Calculated properties

formula & case & method & remark & result \\
\hline
the gas-phase ligand exchange Sc(CH3)2Cl + Al(CH3)3 → Sc(CH3)3 + Al(CH3)2Cl & - & collision-limit rate theory on PW6B95-D3(BJ)//ωB97X-D3(BJ) & not checked against measurements; no saddle was found, and the real rate may be far lower; the pair may be trapped as a complex & log10 of the upper-bound bimolecular rate constant in cm³/(molecule·s) at 100 °C (high-pressure limit) -18.1; log10 of the upper-bound bimolecular rate constant in cm³/(molecule·s) at 200 °C (high-pressure limit) -16.1; log10 of the upper-bound bimolecular rate constant in cm³/(molecule·s) at 300 °C (high-pressure limit) -14.7; log10 of the upper-bound bimolecular rate constant in cm³/(molecule·s) at 400 °C (high-pressure limit) -13.8 \\
gas-phase proton-transfer reaction CuI + H$_{2}$O$_{2}$ → Cu(OOH) + HI & - & collision-limit rate theory on CCSD(T)//ωB97X-D3(BJ) & the same calculation in ωB97M-V missed its lab check on rates; no saddle was found, and the real rate may be far lower & log10 of the upper-bound bimolecular rate constant in cm³/(molecule·s) at 100 °C (high-pressure limit) -30.8; log10 of the upper-bound bimolecular rate constant in cm³/(molecule·s) at 200 °C (high-pressure limit) -26.1; log10 of the upper-bound bimolecular rate constant in cm³/(molecule·s) at 300 °C (high-pressure limit) -23.1; log10 of the upper-bound bimolecular rate constant in cm³/(molecule·s) at 400 °C (high-pressure limit) -20.9 \\
the gas-phase insertion InF3 + SiHCl → In(SiHClF)F2 & - & collision theory for hard spheres 5 Å across & not checked against measurements; no saddle was found, and the real rate may be far lower; may be far slower at low pressure & log10 of the upper-bound bimolecular rate constant in cm³/(molecule·s) at 100 °C (high-pressure limit) -9.5; log10 of the upper-bound bimolecular rate constant in cm³/(molecule·s) at 200 °C (high-pressure limit) -9.4; log10 of the upper-bound bimolecular rate constant in cm³/(molecule·s) at 300 °C (high-pressure limit) -9.4; log10 of the upper-bound bimolecular rate constant in cm³/(molecule·s) at 400 °C (high-pressure limit) -9.4 \\
homogeneous gas reaction in which NbH$_{3}$F$_{2}$ and BH$_{3}$ swap ligands to yield NbH$_{4}$F and BH$_{2}$F & - & collision-limit rate theory on r2SCAN-D4//ωB97X-D3(BJ) & not checked against measurements; no saddle was found, and the real rate may be far lower; one step's saddle wasn't found in DFT; the pair may be trapped as a complex & log10 of the upper-bound bimolecular rate constant in cm³/(molecule·s) at 100 °C (high-pressure limit) -20.4; log10 of the upper-bound bimolecular rate constant in cm³/(molecule·s) at 200 °C (high-pressure limit) -17.7; log10 of the upper-bound bimolecular rate constant in cm³/(molecule·s) at 300 °C (high-pressure limit) -16.0; log10 of the upper-bound bimolecular rate constant in cm³/(molecule·s) at 400 °C (high-pressure limit) -14.8 \\
gas-phase proton-transfer reaction ScH$_{2}$Cl + H$_{2}$ → ScH$_{3}$ + HCl & - & collision-limit rate theory on ωB97M-V//ωB97X-D3(BJ) & this method missed its lab check on rates; no saddle was found, and the real rate may be far lower & log10 of the upper-bound bimolecular rate constant in cm³/(molecule·s) at 100 °C (high-pressure limit) -39.0; log10 of the upper-bound bimolecular rate constant in cm³/(molecule·s) at 200 °C (high-pressure limit) -32.6; log10 of the upper-bound bimolecular rate constant in cm³/(molecule·s) at 300 °C (high-pressure limit) -28.4; log10 of the upper-bound bimolecular rate constant in cm³/(molecule·s) at 400 °C (high-pressure limit) -25.5 \\
gas-phase protolysis Co(tmeda)Cl2 + HN(CH3)2 → Co(N(CH3)2)(tmeda)Cl + HCl & tmeda: tetramethylethylenediamine & collision-limit rate theory on PBE0-D3(BJ)//ωB97X-D3(BJ) & the same calculation in ωB97M-V missed its lab check on rates; no saddle was found, and the real rate may be far lower & log10 of the upper-bound bimolecular rate constant in cm³/(molecule·s) at 100 °C (high-pressure limit) -29.2; log10 of the upper-bound bimolecular rate constant in cm³/(molecule·s) at 200 °C (high-pressure limit) -25.3; log10 of the upper-bound bimolecular rate constant in cm³/(molecule·s) at 300 °C (high-pressure limit) -22.7; log10 of the upper-bound bimolecular rate constant in cm³/(molecule·s) at 400 °C (high-pressure limit) -20.8 \\
the gas-phase ligand exchange CuI + SiH(CH3)3 → CuH + SiI(CH3)3 & - & collision-limit rate theory on PBE0-D3(BJ)//ωB97X-D3(BJ) & not checked against measurements; no saddle was found, and the real rate may be far lower & log10 of the upper-bound bimolecular rate constant in cm³/(molecule·s) at 100 °C (high-pressure limit) -18.5; log10 of the upper-bound bimolecular rate constant in cm³/(molecule·s) at 200 °C (high-pressure limit) -16.7; log10 of the upper-bound bimolecular rate constant in cm³/(molecule·s) at 300 °C (high-pressure limit) -15.4; log10 of the upper-bound bimolecular rate constant in cm³/(molecule·s) at 400 °C (high-pressure limit) -14.6 \\
homogeneous gas reaction in which Ti(CH$_{3}$)$_{3}$I and Al(CH$_{3}$)$_{3}$ swap ligands to yield Ti(CH$_{3}$)$_{4}$ and Al(CH$_{3}$)$_{2}$I & - & collision-limit rate theory on CCSD(T)//ωB97X-D3(BJ) & not checked against measurements; no saddle was found, and the real rate may be far lower & log10 of the upper-bound bimolecular rate constant in cm³/(molecule·s) at 100 °C (high-pressure limit) -14.4; log10 of the upper-bound bimolecular rate constant in cm³/(molecule·s) at 200 °C (high-pressure limit) -13.3; log10 of the upper-bound bimolecular rate constant in cm³/(molecule·s) at 300 °C (high-pressure limit) -12.6; log10 of the upper-bound bimolecular rate constant in cm³/(molecule·s) at 400 °C (high-pressure limit) -12.0 \\
the gas-phase insertion Mo((CH3)3CN)2Cl2 + SiCl2 → Mo((CH3)3CN)2(SiCl3)Cl & - & collision theory for hard spheres 5 Å across & not checked against measurements; no saddle was found, and the real rate may be far lower; may be far slower at low pressure & log10 of the upper-bound bimolecular rate constant in cm³/(molecule·s) at 100 °C (high-pressure limit) -9.6; log10 of the upper-bound bimolecular rate constant in cm³/(molecule·s) at 200 °C (high-pressure limit) -9.5; log10 of the upper-bound bimolecular rate constant in cm³/(molecule·s) at 300 °C (high-pressure limit) -9.5; log10 of the upper-bound bimolecular rate constant in cm³/(molecule·s) at 400 °C (high-pressure limit) -9.5 \\
the gas-phase ligand exchange TaH2Cl3 + BH3 → TaH3Cl2 + BH2Cl & - & collision-limit rate theory on r2SCAN-D4//ωB97X-D3(BJ) & not checked against measurements; no saddle was found, and the real rate may be far lower; the pair may be trapped as a complex & log10 of the upper-bound bimolecular rate constant in cm³/(molecule·s) at 100 °C (high-pressure limit) -16.4; log10 of the upper-bound bimolecular rate constant in cm³/(molecule·s) at 200 °C (high-pressure limit) -14.6; log10 of the upper-bound bimolecular rate constant in cm³/(molecule·s) at 300 °C (high-pressure limit) -13.5; log10 of the upper-bound bimolecular rate constant in cm³/(molecule·s) at 400 °C (high-pressure limit) -12.6 \\
gas-phase proton-transfer reaction GaF$_{3}$ + H$_{2}$O$_{2}$ → Ga(OOH)F$_{2}$ + HF & - & collision-limit rate theory on CCSD(T)//ωB97X-D3(BJ) & the same calculation in ωB97M-V missed its lab check on rates; no saddle was found, and the real rate may be far lower & log10 of the upper-bound bimolecular rate constant in cm³/(molecule·s) at 100 °C (high-pressure limit) -11.9; log10 of the upper-bound bimolecular rate constant in cm³/(molecule·s) at 200 °C (high-pressure limit) -11.3; log10 of the upper-bound bimolecular rate constant in cm³/(molecule·s) at 300 °C (high-pressure limit) -11.0; log10 of the upper-bound bimolecular rate constant in cm³/(molecule·s) at 400 °C (high-pressure limit) -10.7 \\
gas-phase proton-transfer reaction Sc(CH$_{3}$O)Cl$_{2}$ + CH$_{3}$OH → Sc(CH$_{3}$O)$_{2}$Cl + HCl & - & collision-limit rate theory on PW6B95-D3(BJ)//ωB97X-D3(BJ) & the same calculation in ωB97M-V missed its lab check on rates; no saddle was found, and the real rate may be far lower; the pair may be trapped as a complex & log10 of the upper-bound bimolecular rate constant in cm³/(molecule·s) at 100 °C (high-pressure limit) -14.1; log10 of the upper-bound bimolecular rate constant in cm³/(molecule·s) at 200 °C (high-pressure limit) -13.2; log10 of the upper-bound bimolecular rate constant in cm³/(molecule·s) at 300 °C (high-pressure limit) -12.6; log10 of the upper-bound bimolecular rate constant in cm³/(molecule·s) at 400 °C (high-pressure limit) -12.2 \\
gas-phase reaction between BCl$_{3}$ and SiHCl yielding the insertion product BCl$_{2}$SiHCl$_{2}$ & - & collision theory for hard spheres 5 Å across & not checked against measurements; no saddle was found, and the real rate may be far lower; may be far slower at low pressure & log10 of the upper-bound bimolecular rate constant in cm³/(molecule·s) at 100 °C (high-pressure limit) -9.5; log10 of the upper-bound bimolecular rate constant in cm³/(molecule·s) at 200 °C (high-pressure limit) -9.4; log10 of the upper-bound bimolecular rate constant in cm³/(molecule·s) at 300 °C (high-pressure limit) -9.4; log10 of the upper-bound bimolecular rate constant in cm³/(molecule·s) at 400 °C (high-pressure limit) -9.3 \\
homogeneous gas reaction in which HfH$_{3}$(CH$_{3}$O) and BH$_{3}$ swap ligands to yield HfH$_{4}$ and BH$_{2}$OCH$_{3}$ & - & collision-limit rate theory on ωB97M-V//ωB97X-D3(BJ) & not checked against measurements; no saddle was found, and the real rate may be far lower; the pair may be trapped as a complex & log10 of the upper-bound bimolecular rate constant in cm³/(molecule·s) at 100 °C (high-pressure limit) -19.2; log10 of the upper-bound bimolecular rate constant in cm³/(molecule·s) at 200 °C (high-pressure limit) -17.1; log10 of the upper-bound bimolecular rate constant in cm³/(molecule·s) at 300 °C (high-pressure limit) -15.7; log10 of the upper-bound bimolecular rate constant in cm³/(molecule·s) at 400 °C (high-pressure limit) -14.8 \\
gas-phase abstraction SiH(N(CH3)2)3 + OH → SiH(N(CH2)(CH3))(N(CH3)2)2 + H2O & - & collision theory for hard spheres 5 Å across & not checked against measurements; no saddle was found, and the real rate may be far lower & log10 of the upper-bound bimolecular rate constant in cm³/(molecule·s) at 100 °C (high-pressure limit) -9.2; log10 of the upper-bound bimolecular rate constant in cm³/(molecule·s) at 200 °C (high-pressure limit) -9.2; log10 of the upper-bound bimolecular rate constant in cm³/(molecule·s) at 300 °C (high-pressure limit) -9.2; log10 of the upper-bound bimolecular rate constant in cm³/(molecule·s) at 400 °C (high-pressure limit) -9.1 \\
the gas-phase abstraction IrCl3 + SiCl3 → IrCl2 + SiCl4 & - & collision theory for hard spheres 5 Å across & not checked against measurements; no saddle was found, and the real rate may be far lower & log10 of the upper-bound bimolecular rate constant in cm³/(molecule·s) at 100 °C (high-pressure limit) -9.6; log10 of the upper-bound bimolecular rate constant in cm³/(molecule·s) at 200 °C (high-pressure limit) -9.6; log10 of the upper-bound bimolecular rate constant in cm³/(molecule·s) at 300 °C (high-pressure limit) -9.5; log10 of the upper-bound bimolecular rate constant in cm³/(molecule·s) at 400 °C (high-pressure limit) -9.5 \\
gas-phase oxidative addition TaHCp2 + HCl → TaH2Cp2Cl & - & collision theory for hard spheres 5 Å across & not checked against measurements; no saddle was found, and the real rate may be far lower; needs a change of spin, so may be far slower; may be far slower at low pressure & log10 of the upper limit to the high-pressure rate constant (cm³ molecule⁻¹ s⁻¹) for the singlet pathway at 100 °C -9.4; log10 of the upper limit to the high-pressure rate constant (cm³ molecule⁻¹ s⁻¹) for the singlet pathway at 200 °C -9.4; log10 of the upper limit to the high-pressure rate constant (cm³ molecule⁻¹ s⁻¹) for the singlet pathway at 300 °C -9.3; log10 of the upper limit to the high-pressure rate constant (cm³ molecule⁻¹ s⁻¹) for the singlet pathway at 400 °C -9.3 \\
gas-phase proton-transfer reaction Al(OH)$_{2}$F + H$_{2}$O → Al(OH)$_{3}$ + HF & - & collision-limit rate theory on CCSD(T)//ωB97X-D3(BJ) & the same calculation in ωB97M-V missed its lab check on rates; no saddle was found, and the real rate may be far lower & log10 of the upper-bound bimolecular rate constant in cm³/(molecule·s) at 100 °C (high-pressure limit) -16.5; log10 of the upper-bound bimolecular rate constant in cm³/(molecule·s) at 200 °C (high-pressure limit) -15.1; log10 of the upper-bound bimolecular rate constant in cm³/(molecule·s) at 300 °C (high-pressure limit) -14.1; log10 of the upper-bound bimolecular rate constant in cm³/(molecule·s) at 400 °C (high-pressure limit) -13.5 \\
homogeneous gas reaction in which NiCl$_{2}$ and In(CH$_{3}$)$_{3}$ swap ligands to yield Ni(CH$_{3}$)Cl and In(CH$_{3}$)$_{2}$Cl & - & collision-limit rate theory on PW6B95-D3(BJ)//ωB97X-D3(BJ) & not checked against measurements; no saddle was found, and the real rate may be far lower; the pair may be trapped as a complex & log10 of the upper-bound bimolecular rate constant in cm³/(molecule·s) at 100 °C (high-pressure limit) -9.6; log10 of the upper-bound bimolecular rate constant in cm³/(molecule·s) at 200 °C (high-pressure limit) -9.5; log10 of the upper-bound bimolecular rate constant in cm³/(molecule·s) at 300 °C (high-pressure limit) -9.5; log10 of the upper-bound bimolecular rate constant in cm³/(molecule·s) at 400 °C (high-pressure limit) -9.5 \\
gas-phase proton-transfer reaction ZrHCl$_{3}$ + H$_{2}$ → ZrH$_{2}$Cl$_{2}$ + HCl & - & collision-limit rate theory on ωB97M-V//ωB97X-D3(BJ) & this method missed its lab check on rates; no saddle was found, and the real rate may be far lower & log10 of the upper-bound bimolecular rate constant in cm³/(molecule·s) at 100 °C (high-pressure limit) -35.3; log10 of the upper-bound bimolecular rate constant in cm³/(molecule·s) at 200 °C (high-pressure limit) -29.4; log10 of the upper-bound bimolecular rate constant in cm³/(molecule·s) at 300 °C (high-pressure limit) -25.6; log10 of the upper-bound bimolecular rate constant in cm³/(molecule·s) at 400 °C (high-pressure limit) -22.9 \\
gas-phase abstraction Si(CH3)3(N(CH3)2) + Br → Si(CH2)(CH3)2(N(CH3)2) + HBr & - & collision-limit rate theory on CCSD(T)//ωB97X-D3(BJ) & this method's rates of abstraction were about tenfold off measurements; no saddle was found, and the real rate may be far lower & log10 of the upper-bound bimolecular rate constant in cm³/(molecule·s) at 100 °C (high-pressure limit) -15.7; log10 of the upper-bound bimolecular rate constant in cm³/(molecule·s) at 200 °C (high-pressure limit) -14.0; log10 of the upper-bound bimolecular rate constant in cm³/(molecule·s) at 300 °C (high-pressure limit) -12.9; log10 of the upper-bound bimolecular rate constant in cm³/(molecule·s) at 400 °C (high-pressure limit) -12.1 \\
homogeneous gas reaction in which WHCl$_{5}$ and AlH$_{3}$ swap ligands to yield WH$_{2}$Cl$_{4}$ and AlH$_{2}$Cl & - & collision theory for hard spheres 5 Å across & not checked against measurements; no saddle was found, and the real rate may be far lower; the pair may lose H2 instead & log10 of the upper-bound bimolecular rate constant in cm³/(molecule·s) at 100 °C (high-pressure limit) -9.4; log10 of the upper-bound bimolecular rate constant in cm³/(molecule·s) at 200 °C (high-pressure limit) -9.3; log10 of the upper-bound bimolecular rate constant in cm³/(molecule·s) at 300 °C (high-pressure limit) -9.3; log10 of the upper-bound bimolecular rate constant in cm³/(molecule·s) at 400 °C (high-pressure limit) -9.2 \\
the gas-phase ligand exchange VOCl3 + AlI3 → VOCl2I + AlClI2 & - & collision-limit rate theory on r2SCAN-D4//ωB97X-D3(BJ) & not checked against measurements; no saddle was found, and the real rate may be far lower & log10 of the upper-bound bimolecular rate constant in cm³/(molecule·s) at 100 °C (high-pressure limit) -9.7; log10 of the upper-bound bimolecular rate constant in cm³/(molecule·s) at 200 °C (high-pressure limit) -9.6; log10 of the upper-bound bimolecular rate constant in cm³/(molecule·s) at 300 °C (high-pressure limit) -9.6; log10 of the upper-bound bimolecular rate constant in cm³/(molecule·s) at 400 °C (high-pressure limit) -9.6 \\
homogeneous gas reaction in which AlH(CH$_{3}$)Cl and AlH$_{3}$ swap ligands to yield AlH$_{2}$Cl and AlH$_{2}$(CH$_{3}$) & - & collision theory for hard spheres 5 Å across & not checked against measurements; no saddle was found, and the real rate may be far lower; the pair may be trapped as a complex & log10 of the upper-bound bimolecular rate constant in cm³/(molecule·s) at 100 °C (high-pressure limit) -9.8; log10 of the upper-bound bimolecular rate constant in cm³/(molecule·s) at 200 °C (high-pressure limit) -9.7; log10 of the upper-bound bimolecular rate constant in cm³/(molecule·s) at 300 °C (high-pressure limit) -9.6; log10 of the upper-bound bimolecular rate constant in cm³/(molecule·s) at 400 °C (high-pressure limit) -9.5 \\